Calculated properties

Formula & Symmetry & System & Theory & Calculated smallest direct gap [eV] & experiment \\
\hline
ordered InSe$_{0.5}$S$_{0.5}$ & - & 2D slab & HSE06@PBE & 2.341 & - \\
Pb$_{2}$NBr & - & 2D slab & PBE & 1.060 & - \\
orthorhombic Li$_{3}$PS$_{2}$Se$_{2}$ & Fmm2 & - & HSE03 & 2.605 & - \\
ordered W$_{0.25}$Mo$_{0.75}$S$_{0.25}$Se$_{1.75}$ & - & 2D slab, under an in-plane biaxial strain of +2% & HSE06@PBE & 1.797 & - \\
orthorhombic La$_{2}$Ti$_{2}$O$_{7}$ & Cmc2$_{1}$ & applied [010]–[100] shear of +1.2% & PBEsol & 2.940 & unstrained La2Ti2O7 (monoclinic perovskite, P21): band gap 3.8 eV \\
trigonal ordered Ga$_{0.5}$Al$_{0.5}$N & P3m1 & +3% isotropic strain within the (0001) plane & HSE06@PBE & 3.730 & - \\
GaN & - & ε_[1$\bar{1}$00] = -1.2%, uniaxial & optB88-vdW & 1.660 & unstrained GaN (P63mc): band gap 3.44 eV (direct) \\
wadsleyite (Mg2SiO4) & Imma & -1% uniaxial strain along [001] & PBE & 4.770 & unstrained Mg2SiO4 (forsterite, Pnma): band gap 8.8 eV \\
monoclinic ordered Si$_{0.5}$Ge$_{0.5}$ & C2/c & - & PBE & 0.710 & - \\
cubic Mg$_{4}$TeO$_{7}$ & F$\bar{4}$3m & -1.2% isotropic strain within the (001) plane & LAK & 1.609 & - \\
CdZn2In2O6 & R3m & - & HSE03 & 1.504 & - \\
monoclinic GaAl$_{5}$As$_{6}$ & Pm & lattice parameters set to GaAl$_{5}$P$_{6}$ values & PBEsol & 1.120 & - \\